ZrNi2Si2 (space group I4/mmm), cell parameters taken from TaNi2Si2 by HSE06 -> calculated E_gap 0.00 eV